When H_i at the C54-TiSi₂(001)/TiN(111) CSL interface (N-terminated TiN) (most favourable site, one solute atom every 1.38 nm², surface cells coinciding 7:19, rotation angle 4.2°, TiN strained -3.1%/-3.6%, a-shortest, c-longest axis setting) is calculated with r²SCAN (remark: an idealized interface, with no sites tried inside the TiN), the r_min(H–Si) measured from the solute is 1.66 Å, the r_min(H–Ti) measured from the solute is 1.90 Å, the H solute charge from Bader analysis is -0.67 e and the Voronoi atomic volume of segregated H is 9.5 Å³.